{"formula": "Na3NbO8", "sg": "I-42m", "xc": "DFT-r2SCAN", "volume [Å³/atom]": 12.2}